{"compound": "In2ZnS2Se2", "space_group": "P1", "system": "arsenic substitutional on selenium (AsSe) (site 2 of 2), 1 out of 10", "method": "r²SCAN+D4", "remark": "doubtful: it includes the strain energy of another functional's geometry", "ΔE_sub [eV]": 1.8}
{"compound": "CaMg2Cu2", "space_group": "I4/mmm", "system": "(100) surface, 8.3 Å film", "method": "HSE06", "remark": "doubtful: it includes the strain energy of another functional's geometry", "surface energy [J m-2]": 0.8}
{"compound": "Al3PdCo2", "space_group": "P4/mmm", "system": "neutral cobalt vacancy (VCo), 24-atom supercell", "method": "SCAN", "electronic density of states near the Fermi level (within about 0.4 eV) [states/eV per atom]": 0.408}
{"compound": "BiLa2S", "space_group": "R-3m", "method": "PET-OMat-S (machine-learned potential)", "ΔHf [eV atom⁻¹]": -1.5}